{"formula": "TaMo3", "sg": "P4/nmm", "xc": "DFT-PBEsol", "volume [Å3/atom]": 15.8}